DFT results

r2SCAN+U predicts that MnAlGeO<sub>5</sub> (space group Pnnm) has a mean Mn Bader volume of 8.1 Å³, a mean Al Bader volume of 3.5 Å³, a mean Ge Bader volume of 7.4 Å³ and a mean O Bader volume of 14.9 Å³.
DFT (r2SCAN) gives NbRuSn (space group P-62m) a mean Nb Bader volume of 14.8 Å³, a mean Ru Bader volume of 18.7 Å³ and a mean Sn Bader volume of 18.2 Å³.
DFT (r2SCAN) predicts that Cs<sub>2</sub>NaCuF<sub>6</sub> (space group Fm-3m) has a mean Cs Bader volume of 30.2 Å³, a mean Na Bader volume of 8.8 Å³, a mean Cu Bader volume of 7.1 Å³ and a mean F Bader volume of 14.3 Å³.
DFT (r2SCAN) predicts that LiNbO3-type LiTaO<sub>3</sub> has a mean Li Bader volume of 3.1 Å³, a mean Ta Bader volume of 9.0 Å³ and a mean O Bader volume of 13.5 Å³.